DFT results

[rev-vdW-DF2 on r²SCAN+rVV10 geometries] hydrogenated amorphous silicon carbon nitride (SiCN:H) with 39 at.% H (model composition Si36N22C28H54), one N2 molecule (remark: not checked against measurements; the glass is a bond-switching model): incorporation energy at the lowest-energy site (relative to the isolated gas species, negative if bound, median of 5 supercells) = -0.24 eV
[r²SCAN+rVV10] SiO2 glass, one CO2 molecule (remark: not checked against measurements; a learned potential made the glass): incorporation energy at the lowest-energy site (relative to the isolated gas species, negative if bound, median of 5 supercells) = -0.47 eV, solution energy E_sol including ZPE at the lowest-energy site (vs. the free gas, negative = bound, median of 5 cells) = -0.45 eV
[rev-vdW-DF2 on r²SCAN+rVV10 geometries] porous carbon-doped oxide (SiCOH) with a methyl-to-silicon ratio of 2:3 (Si27C18O45H54 supercell), one CH4 molecule (remark: not checked against measurements; the glass is a bond-switching model): incorporation energy at the lowest-energy site (relative to the isolated gas species, negative if bound, median of 5 supercells) = -0.25 eV
[rev-vdW-DF2 on r²SCAN+rVV10 geometries] a-SiOCN containing 11 at.% H (Si40O40N18C10H14 cell), one CH4 molecule (remark: not checked against measurements; the glass is a bond-switching model): incorporation energy at the lowest-energy site (relative to the isolated gas species, negative if bound, median of 5 supercells) = -0.37 eV
[rev-vdW-DF2 on r²SCAN+rVV10 geometries] amorphous organosilicate dielectric (SiCOH) with a CH2 bridge fraction of 0.25 (model composition Si32C16O48H32), one HF molecule (remark: not checked against measurements; the glass is a bond-switching model): incorporation energy at the lowest-energy site (relative to the isolated gas species, negative if bound, median of 5 supercells) = -0.54 eV
[r²SCAN on r²SCAN+rVV10 geometries] hydrogenated amorphous silicon carbon nitride (SiCN:H) with 21 at.% H (model composition Si46N32C26H28), one Xe atom (remark: not checked against measurements; the glass is a bond-switching model; in some cells counted from a lower form of the glass): incorporation energy at the lowest-energy site (relative to the isolated gas species, negative if bound, median of 5 supercells) = 0.23 eV